Computed values

- initially bare Si(100), with buckled dimers (p(2×2)), after adsorbing 13.5 N per nm², reaction 1/2 N2(g) → N(surface), 1.18 nm² cell: rev-vdW-DF2//r²SCAN+rVV10 (remark: r2SCAN+rVV10 missed its lab check on metals; a rebuilt layer, which a real surface needn't reach) avg. reaction energy, zero to current coverage -1.52 eV, incremental reaction energy, averaged from 10.2 per nm² up to this coverage -1.94 eV
- initially unpassivated niobium (110) surface with sulfur adsorbed to an areal density of 3.3 atoms/nm², reaction H2S(g) → S(surface) + H2(g), simulation cell with a 0.92 nm² cross-section parallel to the surface: r²SCAN+rVV10 (remark: this method missed its lab check) avg. reaction energy, zero to current coverage -3.62 eV
- initially bare anatase TiO2(001), after replacing 3.1 O per nm² by 2 F each, reaction O(surface) + 2 HF(g) → 2 F(surface) + H2O(g), 1.28 nm² cell: rev-vdW-DF2//r²SCAN+rVV10 (remark: not checked against measurements; the starting surface has a lower form) avg. reaction energy, zero to current coverage -2.22 eV, incremental reaction energy, averaged from 1.6 per nm² up to this coverage -1.72 eV
- hydroxylated MgO(111), with 13.1 bridging OH per nm², after adsorbing 1.1 HCl per nm², reaction HCl(g) → HCl(surface, split or whole), 0.92 nm² cell: r²SCAN+rVV10 (remark: not checked against measurements) avg. reaction energy, zero to current coverage -1.10 eV
- initially clean NbN(100) after O-for-N substitution at 5.2 nm⁻², reaction N(surface) + 1/2 O2(g) → O(surface) + 1/2 N2(g), simulation cell with a 0.78 nm² cross-section parallel to the surface: RPBE//r²SCAN+rVV10 (remark: not checked against measurements; the slab may be too thin) avg. reaction energy, zero to current coverage -2.08 eV
- initially unpassivated gold (111) surface with fluorine adsorbed to an areal density of 20.6 atoms/nm², reaction F(g) → F(surface), simulation cell with a 0.87 nm² cross-section parallel to the surface: RPBE//r²SCAN+rVV10 (remark: r2SCAN+rVV10 missed its lab check; a rebuilt layer, which a real surface needn't reach) avg. reaction energy, zero to current coverage -2.30 eV
- initially bare ZrN(100), after replacing 4.8 N per nm² by 2 O each, reaction N(surface) + O2(g) → 2 O(surface) + 1/2 N2(g), 0.84 nm² cell: RPBE//r²SCAN+rVV10 (remark: not checked against measurements; a rebuilt layer, which a real surface needn't reach) avg. reaction energy, zero to current coverage -5.91 eV
- Cl-substituted SrO-terminated tetragonal SrTiO3(001), initially bare, with 2.5 O per nm² each swapped for 2 Cl, reaction O(surface) + 2 HCl(g) → 2 Cl(surface) + H2O(g), simulation cell with a 1.21 nm² cross-section parallel to the surface: HSE06//r²SCAN+rVV10 (remark: not checked against measurements; a rebuilt layer, which a real surface needn't reach) avg. reaction energy, zero to current coverage -3.07 eV, incremental reaction energy, averaged from 0.8 per nm² up to this coverage -2.82 eV
- initially unpassivated cobalt (0001) surface with hydrogen adsorbed to an areal density of 9.5 atoms/nm², reaction H(g) → H(surface), simulation cell with a 0.63 nm² cross-section parallel to the surface: RPBE//r²SCAN+rVV10 (remark: r2SCAN+rVV10 missed its lab check) avg. reaction energy, zero to current coverage -2.69 eV
- otherwise bare Y2O3(111) slab in the bixbyite structure carrying 3.1 adsorbed HBr per nm², reaction HBr(g) → HBr(surface, split or whole), simulation cell with a 1.94 nm² cross-section parallel to the surface: rev-vdW-DF2//r²SCAN+rVV10 (remark: not checked against measurements; a rebuilt layer, which a real surface needn't reach) avg. reaction energy, zero to current coverage -2.64 eV, incremental reaction energy, averaged from 1.5 per nm² up to this coverage -2.10 eV
- Cl-substituted α-Al2O3(1-102) (initially bare, 4.1 O replaced per nm², 2 Cl per replaced O), reaction O(surface) + 2 HCl(g) → 2 Cl(surface) + H2O(g), simulation cell with a 1.22 nm² cross-section parallel to the surface: rev-vdW-DF2//r²SCAN+rVV10 (remark: not checked against measurements; a rebuilt layer, which a real surface needn't reach) avg. reaction energy, zero to current coverage -1.08 eV, incremental reaction energy, averaged from 1.6 per nm² up to this coverage -1.01 eV
- initially unpassivated ruthenium (10-10) surface with iodine adsorbed to an areal density of 4.4 atoms/nm², reaction HI(g) → I(surface) + 1/2 H2(g), simulation cell with a 0.92 nm² cross-section parallel to the surface: RPBE//r²SCAN+rVV10 (remark: r2SCAN+rVV10 missed its lab check; r2SCAN+rVV10's magnetism here may be an artefact) avg. reaction energy, zero to current coverage -1.87 eV
- rutile SnO2 with 0.8 substitutions per nm² (2 F for one O) on its originally clean (110) facet, reaction O(surface) + 2 HF(g) → 2 F(surface) + H2O(g), simulation cell with a 1.29 nm² cross-section parallel to the surface: (RPA+rSE)@PBEsol//r²SCAN+rVV10 (remark: not checked against measurements; sensitive to the slab's thickness) avg. reaction energy, zero to current coverage -1.94 eV
- HCl-adsorbed GaAs(110) (surface density 8.9 HCl nm⁻², no preadsorbed species), reaction HCl(g) → HCl(surface, split or whole), simulation cell with a 1.35 nm² cross-section parallel to the surface: HSE06//r²SCAN+rVV10 (remark: r2SCAN+rVV10 missed its lab check on metals; a rebuilt layer, which a real surface needn't reach) avg. reaction energy, zero to current coverage -0.71 eV, incremental reaction energy, averaged from 6.7 per nm² up to this coverage -0.32 eV
- initially bare Ag(100), after adsorbing 3.0 F per nm², reaction F(g) → F(surface), 1.33 nm² cell: rev-vdW-DF2//r²SCAN+rVV10 (remark: r2SCAN+rVV10 missed its lab check) avg. reaction energy, zero to current coverage -3.83 eV
- initially bare Si0.5Ge0.5(100)-p(2×2) with buckled dimers after adsorption of 6.5 Cl per nm², reaction 1/2 Cl2(g) → Cl(surface), simulation cell with a 1.23 nm² cross-section parallel to the surface: HSE06//r²SCAN+rVV10 (remark: r2SCAN+rVV10 missed its lab check on metals; one random arrangement of the alloy) avg. reaction energy, zero to current coverage -2.34 eV, incremental reaction energy, averaged from 4.9 per nm² up to this coverage -2.27 eV
- initially unpassivated tantalum (110) surface with oxygen adsorbed to an areal density of 13.0 atoms/nm², reaction H2O(g) → O(surface) + H2(g), simulation cell with a 0.92 nm² cross-section parallel to the surface: r²SCAN+rVV10 (remark: this method missed its lab check) avg. reaction energy, zero to current coverage -2.49 eV
- initially unpassivated rhodium (111) surface with chlorine adsorbed to an areal density of 16.1 atoms/nm², reaction Cl(g) → Cl(surface), simulation cell with a 0.75 nm² cross-section parallel to the surface: r²SCAN+rVV10 (remark: this method missed its lab check; a rebuilt layer, which a real surface needn't reach; r2SCAN+rVV10's magnetism here may be an artefact) avg. reaction energy, zero to current coverage -2.71 eV
- 4H polytype SiC(11-20), adsorbed H coverage 7.5 nm⁻² on the initially clean surface, reaction 1/2 H2(g) → H(surface), simulation cell with a 1.07 nm² cross-section parallel to the surface: rev-vdW-DF2//r²SCAN+rVV10 (remark: r2SCAN+rVV10 missed its lab check on metals) avg. reaction energy, zero to current coverage -1.21 eV, incremental reaction energy, averaged from 3.7 per nm² up to this coverage -1.21 eV
- HCl-exposed hydroxylated m-ZrO2(-111) (starting surface 4.5 bridging OH/nm², HCl uptake 0.8 per nm²), reaction HCl(g) → HCl(surface, split or whole), simulation cell with a 1.33 nm² cross-section parallel to the surface: HSE06//r²SCAN+rVV10 (remark: not checked against measurements; a rebuilt layer, which a real surface needn't reach) avg. reaction energy, zero to current coverage -1.65 eV
- germanium (100) surface, initially bare with p(2×2) buckled dimers, with 12.5 × 10¹⁴ I atoms/cm² adsorbed, reaction I(g) → I(surface), simulation cell with a 1.28 nm² cross-section parallel to the surface: RPBE//r²SCAN+rVV10 (remark: r2SCAN+rVV10 missed its lab check on metals; a lower structure may exist; a rebuilt layer, which a real surface needn't reach) avg. reaction energy, zero to current coverage -1.55 eV
- initially unpassivated molybdenum (211) surface with nitrogen adsorbed to an areal density of 12.4 atoms/nm², reaction 1/2 N2(g) → N(surface), simulation cell with a 0.97 nm² cross-section parallel to the surface: rev-vdW-DF2//r²SCAN+rVV10 (remark: r2SCAN+rVV10 missed its lab check; a rebuilt layer, which a real surface needn't reach; r2SCAN+rVV10's magnetism here may be an artefact) avg. reaction energy, zero to current coverage -1.50 eV, incremental reaction energy, averaged from 8.3 per nm² up to this coverage -1.32 eV
- initially bare CoSi2(111), ending in a Si-Co-Si trilayer, after adsorbing 16.4 S per nm², reaction 1/2 S2(g) → S(surface), 1.10 nm² cell: r²SCAN+rVV10 (remark: not checked against measurements; a rebuilt layer, which a real surface needn't reach) avg. reaction energy, zero to current coverage -1.69 eV, incremental reaction energy, averaged from 12.8 per nm² up to this coverage -1.37 eV